In on Si's site near the interface of pseudomorphic Si0.75Ge0.25 on Si(001), 2.0 Å into the Si from interface 1, at a site bonded to 4 Si by TASK (remark: one site in one model; one charge is only metastable; the same calculation in HSE06 missed its lab check) => E(0/-1) − EV, with EV of Si0.75Ge0.25 -0.16 eV
germanium vacancy (V_Ge) near the interface of SiO2 with (001)-oriented Si0.75Ge0.25 biaxially strained to match silicon, 4.7 Å deep in Si0.75Ge0.25 from interface 2, site coordinated by 1 Ge and 3 Si by DFT-r2SCAN (remark: one site in one model; one charge is only metastable; the same calculation in HSE06 missed its lab check) => E(+2/+1) − EV, with EV of Si0.75Ge0.25 -0.49 eV
interstitial H defect in the near-interface region of a HfO2/SiO2/Si0.75Ge0.25(001) stack with the Si0.75Ge0.25 strained to match Si, 3.7 Å into the Si0.75Ge0.25 from interface 1, the upper (001) face of Si0.75Ge0.25 against SiO2, bonded to 2 Si at charge +1, bonded to 1 Si at charge -1 by DFT-HSE06 (remark: one site in one model; this method missed its lab check) => E(0/-1) − EV, with EV of Si0.75Ge0.25 0.56 eV, E_CBM(Si0.75Ge0.25) − ε(0/-1) 0.36 eV, ε(0/-1) − E_VBM, a-SiO2 4.79 eV, depth of the (0/-1) defect level below the conduction band edge of amorphous SiO2 2.69 eV, ε(0/-1) − E_VBM, a-HfO2 4.02 eV, depth of the (0/-1) defect level below the conduction band edge of amorphous HfO2 1.53 eV